First-principles data

Q: What does BEEF-vdW give for a neutral Ni-on-Al antisite (next to 6 Al, 2 Cu, 2 Ni and 4 Pt) in Pt2Ni3CuAl6 in Amm2 (24-atom cell, from the pure elements) (remark: doubtful: it includes the strain energy of another functional's geometry)?
A: The defect formation energy is 0.57 eV.

Task: estimate the HSE06 result for the Rb4Hg2O (110) surface in No. 12 (8.2 Å film) (remark: doubtful: it includes the strain energy of another functional's geometry).
Answer: E_surf 0.11 J/m2

Q: What does LDA (VWN) give for a neutral B interstitial in Pt5Pd in P4/mmm (24-atom cell)?
A: The density of states within about 0.4 eV of the Fermi energy is 1.420 states/eV per atom.

Q: What does HSE06 give for the (001) surface of SnZnO2 in P-1 (22.2 Å film)?
A: The theoretical Eg^dir is 2.521 eV.

Task: estimate the BLYP result for the HfZrBi (001) surface in No. 62 (14.2 Å film) (remark: doubtful: it includes the strain energy of another functional's geometry).
Answer: E_surf 0.89 J/m2

Task: estimate the PBEsol+DMFT result for Zn_Cu (next to 6 Cu and 6 Ni) in CoNiCu2 in No. 187 (25% Zn).
Answer: largest screened d-shell local moment in the paramagnetic phase 1.081 Bohr magnetons and largest instantaneous d-shell moment m_inst 1.676 Bohr magnetons

Q: What does r²SCAN give for the TaV2 (10-10) surface in No. 194 (8.7 Å film)?
A: The work function Φ is 4.15 eV.

Q: What does r2SCAN+SOC give for the Nb4VC5 (110) surface in No. 12 (8.8 Å film) (remark: doubtful: it includes the strain energy of another functional's geometry)?
A: The E_surf is 3.19 J/m2.

Task: estimate the r²SCAN result for neutral V_Cr in Zr2Ti2CrN5 in No. 139 (50-atom cell, from the pure elements).
Answer: defect formation energy -0.22 eV

Task: estimate the MACE-MPA-0 (machine-learned potential) result for neutral Ba_Y in BaYMn4P4 in No. 123 (40-atom cell, from the pure elements).
Answer: defect formation energy 2.30 eV

Q: What does HSE06 give for the SrBiO2Br (010) surface in No. 11 (8.5 Å film)?
A: The theoretical Eg^dir is 4.282 eV.

Q: What does r²SCAN give for Cd_In in chalcopyrite AgInS2 in No. 122 (1 in 8)?
A: The unit cell dimension a is 5.855 Å, the c-axis lattice parameter is 11.46 Å, the average of the 4 shortest interatomic distances from the doping site is 2.529 Å and the change in average atomic volume is -0.302 %.

Q: What does r2SCAN+rVV10 give for neutral Mo_Se (next to 2 Mo and 1 Nb) in NbMoS2Se2 in No. 2 (24-atom cell)?
A: The density of states within about 0.4 eV of the Fermi energy is 0.380 states/eV per atom.

Task: estimate the v2-sregTM result for Sn_Al in Sr3NiAl3Ge2 in No. 189 (16.7% Sn).
Answer: density of states within about 0.4 eV of the Fermi energy 0.385 states/eV per atom

Task: estimate the r²SCAN result for a neutral Ni vacancy (4-fold site) in Y2Ni3IrGe4 in P-4m2 (30-atom cell, from the pure elements).
Answer: defect formation energy 1.29 eV

Q: What does N12-SX give for Tl2HfBr2I4 in C2/m?
A: The electron band mass is 1.08 mₑ.